Calculated properties

alpha-quartz GeO2 (P3121), S on O's site, charge +1, spin 1/2, about C1 symmetry, nucleus: S with 2 Ge at 2.26 to 2.28 Å, part of the defect and with the most spin
functional: DFT-HSE06
remark: a lower, rearranged state exists; the isotropic part lacks core polarization
³³S A-tensor eigenvalue with the smallest absolute value: -61.1 MHz
principal component of A(³³S) with the second-largest magnitude: -63.1 MHz
sulfur-33 hyperfine interaction principal value of greatest magnitude: 186 MHz

α-quartz SiO2, B_{Si}-S_{O} associate, charge +2, spin 1/2, about C1 symmetry, nucleus: S with 1 O at 1.58 Å and 1 Si at 2.36 Å, part of the defect and with the most spin
functional: DFT-HSE06
remark: the isotropic part lacks core polarization
³³S A-tensor eigenvalue with the smallest absolute value: -42.5 MHz
principal component of A(³³S) with the second-largest magnitude: -49.3 MHz
sulfur-33 hyperfine interaction principal value of greatest magnitude: 194 MHz

β-Ga2O3, N_{O}-S_{O} associate, charge 0, spin 1/2, on the O site with 3 Ga at a mean 1.91 Å and the O site with 3 Ga at a mean 1.87 Å, about C1 symmetry, nucleus: S with 3 Ga at 2.19 to 2.28 Å, part of the defect, 3.21 Å from the atom with the most spin
functional: DFT-HSE06
remark: this charge is never the stable one; the isotropic part lacks core polarization
³³S A-tensor eigenvalue with the smallest absolute value: -2.91 MHz
principal component of A(³³S) with the second-largest magnitude: -3.04 MHz
sulfur-33 hyperfine interaction principal value of greatest magnitude: 6.22 MHz